Calculated properties

methylated amorphous SiO2 (a model of SiOCH), with 2.8 Si-CH3 and 1.4 OH per nm², carrying the product of O-H* + Ru(EtCp)(NC4H4) → O-Ru(EtCp)* + pyrrole, reaction Ru(EtCp)* + H2 → RuH* + EtCpH, A = 1.45 nm², P = 10 Pa / transition-state theory on r²SCAN+rVV10 (remark: not checked against measurements; from a constrained structure, not a true saddle; one patch of a glass that a learned potential made; the reference surface relaxed to a lower form; the slab may have a lower form; with estimated vibrations) / log10 of the reaction probability per surface collision at 250 °C -27.4
pristine Mo(110), reaction MoF6 → MoF6* (between the inhibitors) at a full inhibitor layer of trimethoxy(propyl)silane (bound by Si(nPr)(OMe)3 → SiC5H13O2* + CH2O* + ½ H2; 2.0 per nm²), A = 1.54 nm², P = 10 Pa / transition-state theory on rev-vdW-DF2//r²SCAN+rVV10 (remark: not checked against measurements; from a constrained structure, not a true saddle; the top may be a constrained point on the way into the layer; with estimated vibrations) / log10 of the reaction probability per surface collision at 400 °C 0.0
pristine Cu(111), reaction C8H18O3P* + H2O → OctPO3H2 + OH* at a full inhibitor layer of octylphosphonic acid (bound by OctPO3H2 → PC8H18O3* + ½ H2; 5.4 per nm²), A = 1.48 nm², P = 10 Pa / transition-state theory on r²SCAN+rVV10 (remark: this method missed its lab check on layers' densities and losses; a higher saddle may lie on the way; an unconfirmed saddle; other bonds change too; with estimated vibrations) / log10 of the reaction probability per surface collision at 250 °C -10.8
amorphous HfO2 with 6.7×10¹⁴ OH/cm², reaction O-H* + HfCl4 → O-HfCl3* + HCl at a full inhibitor layer of aniline (bound by aniline + OH* → C6H6N* + H2O; 4.2 per nm²), less one molecule per cell,, A = 1.19 nm², P = 10 Pa / transition-state theory on optB88-vdW//r²SCAN+rVV10 (remark: not checked against measurements; from a constrained structure, not a true saddle; one patch of a glass that a learned potential made; the top may be a constrained point on the way into the layer; with estimated vibrations) / log10 of the reaction probability per surface collision at 250 °C -0.4
bare tetragonal W2N(001), of the β-Mo2N type, reaction Ru(tmm)(CO)3 → C7H5O3Ru* + H* (by C-H scission, on the surface's metal atoms; Ru(tmm)(CO)3 = tricarbonyl(trimethylenemethane)ruthenium), 1.46 nm² cell, gas at 10 Pa / transition-state theory on r²SCAN+rVV10 (remark: this method missed its lab check on sticking probabilities; the slab has a lower form) / log10 of the reaction probability per surface collision at 250 °C 0.0
pristine (100) surface of TiN, reaction [C4H10N]* + Mo(CO)6 → [C4H10N]Mo(CO)5* + CO at a full inhibitor layer of butylamine (bound by BuNH2 → C4H10N* + ½ H2; 5.6 per nm²), A = 1.78 nm², P = 10 Pa / transition-state theory on optB88-vdW//r²SCAN+rVV10 (remark: not checked against measurements; from a constrained structure, not a true saddle; with estimated vibrations) / log10 of the reaction probability per surface collision at 250 °C -40.8